Simulation summary

Crystal	Method	Remark	Work function of the parted electrode [eV]	Unrelaxed work of separation [J/m²]
crystalline MoTc/a-HfSiO4	DFT-r2SCAN	a learned potential made the glass	4.653	1.481